Ba2PbTe3 in P-3m1 / PET-OMat-S (machine-learned potential) / compression modulus 31 GPa
Au2ZnIn3 in Pn-3m, no. 224, at the lattice parameters of Au2Al3Zn / DFT-PBEsol / compression modulus 214 GPa
Ca3Ag2Ga in P4/mmm / DFT-HSE06 / compression modulus 36 GPa
VNbFe4 in F-43m, no. 216, at the lattice parameters of VReFe4 / DFT-r2SCAN (remark: doubtful: the cells may be in different spin or electronic states, so their differences needn't come from the stated change) / compression modulus 193 GPa
Cs4MgCdSi2 in C2/m, no. 12 / DFT-PBEsol / compression modulus 14 GPa
mercury(II) molybdate in I41/a, no. 88 / rVV10 / compression modulus 93 GPa
TlVS2O8 in C2/m, no. 12 / PET-OMat-S (machine-learned potential) / compression modulus 34 GPa
TaNbAsBi in Cm, no. 8 / PET-MAD-S 1.6 (machine-learned potential) / compression modulus 134 GPa
Ti5IrGa2 in I4/mmm, no. 139 / DFT-HSE06 / compression modulus 156 GPa
Sc3Hf2TaCo6 in Cmmm / SevenNet-l3i5 (machine-learned potential) / compression modulus 132 GPa
Bi3O4Br in P4/mmm, no. 123 / DFT-r2SCAN / compression modulus 69 GPa
HfMgTi2As2 in I4mm, no. 107 / DFT-PBEsol / compression modulus 115 GPa
BaIn2O4 in I4/mmm, no. 139, at the lattice parameters of SrIn2O4 / r2SCAN+D3(BJ) / compression modulus 167 GPa
TaCoNi2 in Pmmn, no. 59 / SevenNet-l3i5 (machine-learned potential) / compression modulus 202 GPa
Cd3Be2S5 in Imm2, no. 44, at the lattice parameters of Cd3Be2Se5 / PET-OMat-S (machine-learned potential) / compression modulus 30 GPa
YPdAl5 in P4/mmm / PET-OMAD-S (machine-learned potential) / compression modulus 89 GPa
SrPdCuZn in R3m, no. 160 / PET-OMat-S (machine-learned potential) / compression modulus 47 GPa
BFN in P4/mmm, no. 123, initially P4/mmm / MACE-MPA-0 (machine-learned potential) / compression modulus 138 GPa
Cs4RbKP2 in P-62m, no. 189 / PET-OMat-S (machine-learned potential) / compression modulus 11 GPa
Hf2Co3Ga in R-3m, no. 166 / MACE-MPA-0 (machine-learned potential) / compression modulus 177 GPa
LaCu5 in F-43m, no. 216 / DFT-PBEsol / compression modulus 114 GPa
Nb8Ni3Ru in C2/m, no. 12 / DFT-PBEsol / compression modulus 203 GPa
Sc3Au2Zn2Ge2 in Cm, no. 8 / DFT-PBEsol / compression modulus 103 GPa
Fe3As in Pm-3m, no. 221 / DFT-r2SCAN / compression modulus 158 GPa
Fe2Ni9As in P4/mmm, no. 123 / MACE-MPA-0 (machine-learned potential) / compression modulus 201 GPa
Cd3SbCl3 in Pm-3m, no. 221 / PET-OMat-S (machine-learned potential) / compression modulus 39 GPa
LaHg2Tl in Fm-3m, no. 225 / DFT (LDA) / compression modulus 67 GPa
La2Ir4GaGe3 in P-4m2, no. 115 / DFT-PBEsol / compression modulus 163 GPa
PtNi3Al4 in Im-3m, no. 229 / DFT-HSE06 / compression modulus 177 GPa
Mn4FeRu3Ni4Sn4 in P-43m / MACE-MPA-0 (machine-learned potential) / compression modulus 159 GPa
Ag3InSn2 in P6/mmm, no. 191 / DFT-r2SCAN / compression modulus 64 GPa
Pt4Ni3PdAu4Al4 in I4mm, no. 107 / PET-OMat-S (machine-learned potential) / compression modulus 163 GPa